Simulation summary

formula & space group & case & theory & net magnetic moment μ [Bohr magnetons per atom] \\
\hline
CoTiRhSe4 & Cm & (010) surface, 8.7 Å film & r2SCAN & 0.29 \\
NbCr$_{2}$Se$_{6}$ & C2/m, #12 & - & r²SCAN+rVV10 & 0.59 \\
NiSbO$_{4}$ & I4$_{1}$md, #109 & - & r2SCAN & 0.17 \\
chromium gallium carbide (11$\bar{2}$0) & R3m, #160 & film thickness 4.2 Å & PBEsol & 0.33 \\